First-principles data

According to r2SCAN+U and HSE06, F5 O7 V4 (P1) (remark: signs depend on the cell's orientation) has an e11 component of the piezoelectric stress tensor of 0.32 C m⁻², an e12 component of the piezoelectric stress tensor of -0.07 C m⁻², an e13 component of the piezoelectric stress tensor of -0.24 C m⁻², an e14 component of the piezoelectric stress tensor of 0.07 C m⁻², an e15 component of the piezoelectric stress tensor of -0.73 C m⁻² and an e16 component of the piezoelectric stress tensor of -0.39 C m⁻².
According to r²SCAN, ordered Ba0.5Sr0.5Si2O2N2 (P1) (remark: signs depend on the cell's orientation) has an e11 component of the piezoelectric stress tensor of 0.01 C m⁻², an e12 component of the piezoelectric stress tensor of -0.04 C m⁻², an e13 component of the piezoelectric stress tensor of 0.06 C m⁻², an e14 component of the piezoelectric stress tensor of 0.00 C m⁻², an e15 component of the piezoelectric stress tensor of -0.11 C m⁻² and an e16 component of the piezoelectric stress tensor of 0.10 C m⁻².
According to r2SCAN+rVV10 and r2SCAN, GaGeAsS (P3m1) (remark: signs depend on the cell's orientation) has an e15 component of the piezoelectric stress tensor of 0.02 C m⁻², an e22 component of the piezoelectric stress tensor of 0.18 C m⁻², an e31 component of the piezoelectric stress tensor of 0.12 C m⁻² and an e33 component of the piezoelectric stress tensor of -0.03 C m⁻².
According to r²SCAN, ordered Cd0.5Zn0.5SiP2 (I-4) (remark: signs depend on the cell's orientation) has an e14 component of the piezoelectric stress tensor of 0.08 C m⁻², an e15 component of the piezoelectric stress tensor of 0.01 C m⁻², an e31 component of the piezoelectric stress tensor of 0.00 C m⁻² and an e36 component of the piezoelectric stress tensor of -0.07 C m⁻².
At the r²SCAN level, Ag2 Hg1 S2 Se2 Si1 (C2) (remark: signs depend on the cell's orientation) shows an e34 component of the piezoelectric stress tensor of 0.33 C m⁻² and an e36 component of the piezoelectric stress tensor of -0.51 C m⁻².
According to r²SCAN, Ga2 O7 Si1 Sr2 (P21) (remark: signs depend on the cell's orientation) has an e14 component of the piezoelectric stress tensor of -0.01 C m⁻², an e16 component of the piezoelectric stress tensor of -0.02 C m⁻², an e21 component of the piezoelectric stress tensor of -0.08 C m⁻², an e22 component of the piezoelectric stress tensor of -0.06 C m⁻², an e23 component of the piezoelectric stress tensor of 0.00 C m⁻² and an e25 component of the piezoelectric stress tensor of 0.12 C m⁻².
According to r2SCAN+rVV10 and r2SCAN, Au1 Te2 Y1 (Cm) (remark: signs depend on the cell's orientation) has an e11 component of the piezoelectric stress tensor of 0.83 C m⁻², an e12 component of the piezoelectric stress tensor of 0.14 C m⁻², an e13 component of the piezoelectric stress tensor of 0.12 C m⁻², an e15 component of the piezoelectric stress tensor of 0.11 C m⁻², an e24 component of the piezoelectric stress tensor of -0.54 C m⁻² and an e26 component of the piezoelectric stress tensor of 0.29 C m⁻².
At the r²SCAN level, chalcopyrite AgAlS2 (remark: signs depend on the cell's orientation) shows an e14 component of the piezoelectric stress tensor of 0.33 C m⁻² and an e36 component of the piezoelectric stress tensor of 0.16 C m⁻².
At the r2SCAN+rVV10 and r2SCAN level, Bi1 In1 S5 Sr2 (Cmc21) (remark: signs depend on the cell's orientation) shows an e15 component of the piezoelectric stress tensor of 0.58 C m⁻², an e24 component of the piezoelectric stress tensor of 0.21 C m⁻², an e31 component of the piezoelectric stress tensor of 0.20 C m⁻², an e32 component of the piezoelectric stress tensor of 0.32 C m⁻² and an e33 component of the piezoelectric stress tensor of 0.03 C m⁻².
According to r²SCAN, ordered AgAlSe1.5S0.5 (C2) (remark: signs depend on the cell's orientation) has an e34 component of the piezoelectric stress tensor of 0.16 C m⁻² and an e36 component of the piezoelectric stress tensor of 0.17 C m⁻².
At the r2SCAN+rVV10 and r2SCAN level, Al2 S2 Se1 (I41md) (remark: signs depend on the cell's orientation) shows an e15 component of the piezoelectric stress tensor of -0.13 C m⁻², an e31 component of the piezoelectric stress tensor of -0.16 C m⁻² and an e33 component of the piezoelectric stress tensor of 0.08 C m⁻².
According to r2SCAN+rVV10 and r2SCAN, I2 O7 Ti1 (Cmc21) (remark: signs depend on the cell's orientation) has an e15 component of the piezoelectric stress tensor of 0.13 C m⁻², an e24 component of the piezoelectric stress tensor of 0.05 C m⁻², an e31 component of the piezoelectric stress tensor of 0.25 C m⁻², an e32 component of the piezoelectric stress tensor of 0.18 C m⁻² and an e33 component of the piezoelectric stress tensor of 2.16 C m⁻².
At the r2SCAN+rVV10 and r2SCAN level, ordered MgTe0.75S0.25 (Pmm2) (remark: signs depend on the cell's orientation) shows an e15 component of the piezoelectric stress tensor of 0.18 C m⁻², an e24 component of the piezoelectric stress tensor of -0.19 C m⁻², an e31 component of the piezoelectric stress tensor of 0.18 C m⁻², an e32 component of the piezoelectric stress tensor of -0.19 C m⁻² and an e33 component of the piezoelectric stress tensor of -0.01 C m⁻².
According to r2SCAN+rVV10 and r2SCAN, Ba2YInTe5 (Cmc21) (remark: signs depend on the cell's orientation) has an e15 component of the piezoelectric stress tensor of 0.07 C m⁻², an e24 component of the piezoelectric stress tensor of 0.07 C m⁻², an e31 component of the piezoelectric stress tensor of 0.04 C m⁻², an e32 component of the piezoelectric stress tensor of 0.29 C m⁻² and an e33 component of the piezoelectric stress tensor of 0.01 C m⁻².
At the r2SCAN+rVV10 and HSE06 level, NbSeI (R3m) (remark: signs depend on the cell's orientation) shows an e15 component of the piezoelectric stress tensor of -0.05 C m⁻², an e22 component of the piezoelectric stress tensor of 0.00 C m⁻², an e31 component of the piezoelectric stress tensor of 0.00 C m⁻² and an e33 component of the piezoelectric stress tensor of -0.09 C m⁻².
At the r²SCAN level, ordered Ba0.5Sr0.5WO4 (I-4m2) (remark: signs depend on the cell's orientation) shows an e15 component of the piezoelectric stress tensor of 0.06 C m⁻² and an e31 component of the piezoelectric stress tensor of 0.01 C m⁻².
According to r2SCAN+rVV10 and r2SCAN, In7 Te10 (R32) (remark: signs depend on the cell's orientation) has an e11 component of the piezoelectric stress tensor of 0.07 C m⁻² and an e14 component of the piezoelectric stress tensor of -0.04 C m⁻².
At the r2SCAN+rVV10 and r2SCAN level, C3H4AgN3 (Pna21) (remark: signs depend on the cell's orientation) shows an e15 component of the piezoelectric stress tensor of 0.05 C m⁻², an e24 component of the piezoelectric stress tensor of -0.13 C m⁻², an e31 component of the piezoelectric stress tensor of 0.12 C m⁻², an e32 component of the piezoelectric stress tensor of -0.10 C m⁻² and an e33 component of the piezoelectric stress tensor of -0.08 C m⁻².
At the r2SCAN and HSE06 level, Cu2 O7 P1 V1 (Cm) (remark: signs depend on the cell's orientation) shows an e11 component of the piezoelectric stress tensor of -0.11 C m⁻², an e12 component of the piezoelectric stress tensor of -0.20 C m⁻², an e13 component of the piezoelectric stress tensor of -0.16 C m⁻², an e15 component of the piezoelectric stress tensor of -0.11 C m⁻², an e24 component of the piezoelectric stress tensor of 0.01 C m⁻² and an e26 component of the piezoelectric stress tensor of -0.13 C m⁻².
According to r²SCAN, Ga3AlN4 (Pm) (remark: signs depend on the cell's orientation) has an e11 component of the piezoelectric stress tensor of 0.89 C m⁻², an e12 component of the piezoelectric stress tensor of -0.47 C m⁻², an e13 component of the piezoelectric stress tensor of -0.45 C m⁻², an e15 component of the piezoelectric stress tensor of 0.00 C m⁻², an e24 component of the piezoelectric stress tensor of 0.04 C m⁻² and an e26 component of the piezoelectric stress tensor of -0.30 C m⁻².
At the r2SCAN+rVV10 and r2SCAN level, In2 Te3 (Imm2) (remark: signs depend on the cell's orientation) shows an e15 component of the piezoelectric stress tensor of -0.06 C m⁻², an e24 component of the piezoelectric stress tensor of 0.24 C m⁻², an e31 component of the piezoelectric stress tensor of -0.02 C m⁻², an e32 component of the piezoelectric stress tensor of 0.23 C m⁻² and an e33 component of the piezoelectric stress tensor of 0.13 C m⁻².
According to r2SCAN+rVV10 and r2SCAN, ordered Hf0.5Zr0.5Se0.5S2.5 (Pm) (remark: signs depend on the cell's orientation) has an e11 component of the piezoelectric stress tensor of 0.32 C m⁻², an e12 component of the piezoelectric stress tensor of 0.04 C m⁻², an e13 component of the piezoelectric stress tensor of 0.01 C m⁻², an e15 component of the piezoelectric stress tensor of 0.00 C m⁻², an e24 component of the piezoelectric stress tensor of 0.07 C m⁻² and an e26 component of the piezoelectric stress tensor of -0.01 C m⁻².
According to r2SCAN+rVV10 and r2SCAN, Sb2 Se5 Sn1 (P1) (remark: signs depend on the cell's orientation) has an e11 component of the piezoelectric stress tensor of -0.05 C m⁻², an e12 component of the piezoelectric stress tensor of 0.00 C m⁻², an e13 component of the piezoelectric stress tensor of 0.02 C m⁻², an e14 component of the piezoelectric stress tensor of 0.09 C m⁻², an e15 component of the piezoelectric stress tensor of -0.02 C m⁻² and an e16 component of the piezoelectric stress tensor of 0.03 C m⁻².
According to r²SCAN, Ca4SmO(BO3)3 (Cm) (remark: signs depend on the cell's orientation) has an e11 component of the piezoelectric stress tensor of 0.30 C m⁻², an e12 component of the piezoelectric stress tensor of 0.46 C m⁻², an e13 component of the piezoelectric stress tensor of -0.16 C m⁻², an e15 component of the piezoelectric stress tensor of 0.28 C m⁻², an e24 component of the piezoelectric stress tensor of 0.44 C m⁻² and an e26 component of the piezoelectric stress tensor of 0.85 C m⁻².
According to r2SCAN+rVV10 and HSE06, C12H14CuN4O5 (C2) (remark: signs depend on the cell's orientation) has an e34 component of the piezoelectric stress tensor of -0.03 C m⁻² and an e36 component of the piezoelectric stress tensor of 0.04 C m⁻².
At the r²SCAN level, Cd1 Cu2 S3 Se1 Si1 (Cm) (remark: signs depend on the cell's orientation) shows an e11 component of the piezoelectric stress tensor of 0.00 C m⁻², an e12 component of the piezoelectric stress tensor of -0.02 C m⁻², an e13 component of the piezoelectric stress tensor of -0.02 C m⁻², an e15 component of the piezoelectric stress tensor of 0.30 C m⁻², an e24 component of the piezoelectric stress tensor of -0.27 C m⁻² and an e26 component of the piezoelectric stress tensor of -0.01 C m⁻².
According to r²SCAN, ordered MgGe0.5Si0.5N2 (Pmn21) (remark: signs depend on the cell's orientation) has an e15 component of the piezoelectric stress tensor of 0.45 C m⁻², an e24 component of the piezoelectric stress tensor of 0.29 C m⁻², an e31 component of the piezoelectric stress tensor of 0.48 C m⁻², an e32 component of the piezoelectric stress tensor of 0.74 C m⁻² and an e33 component of the piezoelectric stress tensor of -1.30 C m⁻².
According to r2SCAN+rVV10 and r2SCAN, W3MoSe4S4 (P3m1) (remark: signs depend on the cell's orientation) has an e15 component of the piezoelectric stress tensor of 0.00 C m⁻², an e22 component of the piezoelectric stress tensor of 0.05 C m⁻², an e31 component of the piezoelectric stress tensor of 0.00 C m⁻² and an e33 component of the piezoelectric stress tensor of 0.00 C m⁻².